Compound & Symmetry & Method & Result \\
\hline
As4 Ca1 Mn6 & P-6m2, No. 187 & r2SCAN & log moment slope with log volume 0.58; hydrostatic bulk modulus 65.2 GPa \\
antiperovskite La3PbC & - & r2SCAN & field gradient Vzz (La) -36.2 ×10²¹ V/m²; field gradient's asymmetry (La) 0.00; quadrupole coupling size (La) 180 MHz; highest NQR line (La) 38.6 MHz; field gradient Vzz (Pb) 0.00 ×10²¹ V/m²; field gradient Vzz (C) 0.00 ×10²¹ V/m² \\
CaGaF6 & Fm-3m & r2SCAN & interband ε2 (3 eV) 0.08; interband ε2 (5 eV) 0.00 \\
Fr3BAsP & Cc & r²SCAN+rVV10 & electrons per atom (filled shells, B 2p) 2.5; electrons per atom (filled shells, As 4s) 1.6; band centre from the valence band top (filled shells, As 4s) -9.42 eV; electrons per atom (filled shells, As 4p) 4.2; band centre from the valence band top (filled shells, As 4p) -1.28 eV; electrons per atom (filled shells, P 3p) 4.1 \\
K3 La3 O8 Zr1 & R-3m, No. 166 & HSE06 & theoretical band gap 5.0 eV \\
Ca1 Pt1 Zr1 & P4/nmm, No. 129 & r2SCAN & formation energy -0.8 eV per atom \\
Mg1 Si1 Yb1 & Pnma, No. 62 & r2SCAN & shear modulus 44.1 GPa; Young's modulus 106 GPa; Poisson ratio 0.20; density 5.73 g/cm³; hydrostatic bulk modulus 57.7 GPa; universal anisotropy index 0.22 \\
Sc5Ga4 & C2/m & r2SCAN & electrons per atom (filled shells, Sc 3d) 1.8; band centre from the Fermi level (filled shells, Sc 3d) -1.28 eV; electrons per atom (filled shells, Ga 4s) 1.2; band centre from the Fermi level (filled shells, Ga 4s) -6.36 eV; electrons per atom (filled shells, Ga 4p) 2.7; band centre from the Fermi level (filled shells, Ga 4p) -2.05 eV \\
C6H14Cl6N2Pt & R-3m, No. 166 & r²SCAN+rVV10 & formation energy -0.4 eV per atom \\
Cu2 Ru1 Sc4 Zn1 & R-3m, No. 166 & r2SCAN & absorption of a small sphere in water (400 to 700 nm) 19 μm²/μm³; absorption of a small sphere in water (700 to 1350 nm) 9.9 μm²/μm³ \\
Ga1 Ge3 Zr4 & Pm, No. 6 & r2SCAN & mean Bader charge (Zr) 1.34 e; mean Bader charge (Ga) -1.10 e; mean Bader charge (Ge) -1.42 e \\
Rb3In(IO3)6 & P-1 & r2SCAN & bulk over shear modulus 1.49; longitudinal sound speed 3.38 km/s; transverse sound speed 2.01 km/s; mean sound speed 2.22 km/s; Debye temperature 255 K; minimum lattice thermal conductivity 0.61 W/(m K) \\